First-principles data

The defect pair of interstitial hydrogen and off-center fluorine substituting for ruthenium in ruthenium [P6_3/mmc] (96-site supercell, F–H distance 2.05 Å, no shared host neighbors, F coordinated by 3 Ru and H by 3 Ru) was studied in r²SCAN, where its shortest H-Ru distance equals 1.81 Å.